Simulation summary

According to DFT-r2SCAN, an ordered alloy formed by replacing 1 out of every 8 Ga atoms with Cd in gallium arsenide (GaAs) (space group #216) (Ga7CdAs8 (F-43m), uncharged cell, pure shear stress on (111) along [11-2], other stresses zero) has a bond distance r_Ga–As (bond with the largest elongation, shear strain 38.5%) of 2.611 angstrom, a bond distance r_Ga–As (bond with the largest elongation, shear strain 42%) of 2.632 angstrom and a bond distance r_Ga–As (bond with the largest elongation, shear strain 45.5%) of 2.658 angstrom.